Computed values

With PBEsol on r2SCAN+rVV10 geometries, we obtain for paired Al_Hf and V_O at the 180° DW on (100) in o-HfO2 (Pca2_1) (with the tetragonal pattern reversed and the polar layers in register, charge +1, defect at (0, 0, 0) and (0.25, -0.25, 0.25) of the non-polar parent's cell, 3-fold O site, one defect per 51 Å² of wall, wall moving with oxygen crossing the cation plane) (remark: not checked against measurements; the defect changes its form as the wall passes; a layer can be half reversed, so the wall's places are only nominal; the wall slides freely from some places; uncorrected for its images' field, which can attract the wall) an overall activation energy for the domain wall to cross the defect, easier direction of 1.110 eV and a maximum cumulative energy rise as the domain wall passes the defect, harder direction of 1.296 eV.